Simulation summary

hexagonal Zr3Ti3GaBi2 (P-62m) by DFT (PBEsol) => average DOS within approximately ±0.2 eV of the Fermi level 0.368 states/eV per atom
tetragonal HfTi3N2 (P4mm) by DFT (PBEsol) => average DOS within approximately ±0.2 eV of the Fermi level 0.498 states/eV per atom, G_Hill 117.4 GPa, E_VRH 294.1 GPa, stiffness matrix element C11 358.8 GPa, stiffness matrix element C12 140.8 GPa, stiffness matrix element C13 124.7 GPa